{"compound": "gas-phase protolysis Ru(CH3)Cp(CO)2 + HCl → RuCpCl(CO)2 + CH4", "method": "ωB97X-D3(BJ)", "Ru-C distance (reacting bond in the first reactant) [Å]": 2.12, "Ru-C Mayer bond order (reacting bond in the first reactant)": 0.94, "Hirshfeld charge on the Ru in the first reactant [e]": 0.33, "H-Cl distance (reacting bond in the second reactant) [Å]": 1.28, "H-Cl Mayer bond order (reacting bond in the second reactant)": 0.99}